Crystal & Functional & Remark & Result \\
\hline
film of Fm-3m KCl(100) on I-42d AgAlTe$_2$(110) & r²SCAN+rVV10 & - & work of separation 0.221 J/m²; shortest distance across 2.23 Å; interface dipole -1.05 eV \\
β-In0.25Al0.75GaO3/β-In0.5Al1.5O3 heterojunction, coherently strained to (−201)-oriented β-In0.25Al0.75GaO3 & a dielectric-dependent hybrid with spin–orbit coupling & this method failed a lab check: barrier for holes & hole barrier from the first layer into the second 0.102 eV \\
F-43m InP(110)/F-43m ZnTe(110) junction & r²SCAN+rVV10 with HSE06 band edges & - & valence offset (film less substrate) -0.378 eV; conduction offset (film less substrate) -1.03 eV \\
Al$_3$Tl/a-SiO$_2$ & r²SCAN with HSE06 band edges & a learned potential made the glass; doubtful & hole barrier 5.40 eV \\
film of Pm-3m PrCd(100) on Fm-3m MgO(100) & r²SCAN+rVV10 & - & shortest distance across 2.68 Å; interface dipole 1.61 eV \\
F-43m TiPtSn(110)/Fm-3m ZrO$_2$(110) junction & r²SCAN+rVV10 with HSE06 band edges & - & valence offset (film less substrate) 3.46 eV; conduction offset (film less substrate) -0.332 eV \\
P42/mnm RuO2(101) on F-43m AlAs(100) & r²SCAN+rVV10 & this method failed a lab check: work of separation & work of separation 2.24 J/m² \\
Fm-3m KF(100) on Cmc21 Bi2SiO5(100) & r²SCAN+rVV10 & - & shortest distance across 2.30 Å; interface dipole -2.89 eV \\